{"formula": "diffusion of the Sc self-interstitial along the Σ5 (210)[001] symmetric tilt grain boundary in L12 Al3Sc", "xc": "RPBE", "remark": "not checked against measurements; the defect's lowest form includes an antisite, and might come apart", "point-defect segregation energy from bulk Al3Sc (negative if exothermic) [eV]": -3.30}